{"compound": "SrBi2Te4", "system": "sheet", "method": "DFT-PBEsol", "CBM depth below vacuum [eV]": 4.5}
{"compound": "GeBi2Te4", "system": "2D sheet, isotropic in-plane strain of +1.5%", "method": "DFT-PBE", "remark": "doubtful", "CBM depth below vacuum [eV]": 4.5}
{"compound": "Sb2SeTe2", "system": "2D sheet, -0.75% uniaxial strain along the shortest lattice vector", "method": "DFT-PBEsol", "remark": "doubtful", "CBM depth below vacuum [eV]": 4.1}
{"compound": "ordered In0.5Ga0.5Te", "system": "2D sheet", "method": "DFT-r2SCAN", "remark": "doubtful", "CBM depth below vacuum [eV]": 3.8}
{"compound": "WS2", "system": "2D sheet, uniaxial ΔL/L_0 = +0.5% along the in-plane direction orthogonal to a shortest lattice vector", "method": "HSE06@PBE", "CBM depth below vacuum [eV]": 3.4}
{"compound": "GaTe", "system": "2D sheet, ΔL/L_0 = +6% along the in-plane direction orthogonal to a shortest lattice vector, other dimensions clamped", "method": "DFT-PBE", "CBM depth below vacuum [eV]": 4.3}
{"compound": "BiSbSeTe2", "system": "2D sheet, isotropic in-plane strain of +2%", "method": "HSEsol", "remark": "doubtful", "CBM depth below vacuum [eV]": 5.0}
{"compound": "Bi2Te2Se", "system": "2D sheet, isotropic in-plane strain of -2%", "method": "DFT-PBEsol", "CBM depth below vacuum [eV]": 4.3}
{"compound": "GaS", "system": "2D sheet", "method": "PBE+SOC", "CBM depth below vacuum [eV]": 3.7}
{"compound": "V2MoO8", "system": "2D sheet, ε = +1% along the shortest lattice translation, zero transverse strain", "method": "DFT-PBE", "remark": "doubtful", "CBM depth below vacuum [eV]": 7.1}
{"compound": "GeInSbTe4", "system": "2D sheet, with the lattice vectors of GeBiSbTe4", "method": "WC", "remark": "doubtful", "CBM depth below vacuum [eV]": 5.1}
{"compound": "ordered W0.5Mo0.5O3", "system": "2D sheet, +2.4% uniaxial strain along the shortest lattice vector", "method": "DFT-PBEsol", "remark": "doubtful", "CBM depth below vacuum [eV]": 7.1}
{"compound": "PbPS3", "system": "2D sheet, with the lattice vectors of SnPS3", "method": "optB86b-vdW", "CBM depth below vacuum [eV]": 4.1}
{"compound": "ordered Sn0.5Ge0.5Se", "system": "2D sheet", "method": "rev-vdW-DF2", "remark": "doubtful", "CBM depth below vacuum [eV]": 4.0}
{"compound": "ordered W0.5Mo0.5Te2", "system": "2D sheet", "method": "HSE06@PBE", "CBM depth below vacuum [eV]": 3.4}
{"compound": "SnO", "system": "2D sheet, +4.8% uniaxial strain along the shortest lattice vector", "method": "DFT-r2SCAN", "CBM depth below vacuum [eV]": 2.3}
{"compound": "SrGeO2", "system": "2D sheet", "method": "DFT-HSE06", "CBM depth below vacuum [eV]": 1.0}
{"compound": "Sn3SSe5", "system": "sheet, +2% biaxial strain in its plane", "method": "DFT-PBEsol", "remark": "doubtful", "CBM depth below vacuum [eV]": 5.3}
{"compound": "In2TaNbP4I4", "system": "sheet", "method": "HSE06@PBE", "remark": "doubtful", "CBM depth below vacuum [eV]": 5.1}
{"compound": "SnSSe", "system": "2D sheet, -2.4% uniaxial strain along the shortest lattice vector", "method": "PBEsol+SOC", "remark": "doubtful", "CBM depth below vacuum [eV]": 5.5}
{"compound": "SnCdSe2", "system": "2D sheet", "method": "r2SCAN+D3(BJ)", "remark": "doubtful", "CBM depth below vacuum [eV]": 3.9}
{"compound": "BiSbS3", "system": "2D sheet, uniaxial ΔL/L_0 = +1.5% along the in-plane direction orthogonal to a shortest lattice vector", "method": "DFT-PBEsol", "remark": "doubtful", "CBM depth below vacuum [eV]": 5.4}
{"compound": "InTe", "system": "sheet", "method": "HSEsol", "CBM depth below vacuum [eV]": 3.6}
{"compound": "ZrS2", "system": "2D sheet", "method": "MS2", "CBM depth below vacuum [eV]": 5.2}
{"compound": "InS", "system": "2D sheet, isotropic in-plane strain of +0.5%", "method": "PW91", "CBM depth below vacuum [eV]": 3.8}
{"compound": "ordered W0.5Mo0.5S2", "system": "2D sheet", "method": "HSE06@PBE", "CBM depth below vacuum [eV]": 3.7}
{"compound": "CdCl2", "system": "2D sheet", "method": "WC", "CBM depth below vacuum [eV]": 3.6}
{"compound": "GeSb2STe3", "system": "2D sheet, -0.8% uniaxial strain along the shortest lattice vector", "method": "DFT-PBEsol", "remark": "doubtful", "CBM depth below vacuum [eV]": 4.2}
{"compound": "PtSTe", "system": "2D sheet", "method": "DFT-PBE", "remark": "doubtful", "CBM depth below vacuum [eV]": 3.2}
{"compound": "PtPdSe2S2", "system": "sheet", "method": "DFT-r2SCAN", "remark": "doubtful", "CBM depth below vacuum [eV]": 4.4}
{"compound": "HfZrS4", "system": "sheet, +1.5% biaxial strain in its plane", "method": "DFT-PBEsol", "CBM depth below vacuum [eV]": 5.2}
{"compound": "Sn2BiNbO6", "system": "2D sheet, isotropic in-plane strain of +3.2%", "method": "BLYP", "CBM depth below vacuum [eV]": 2.6}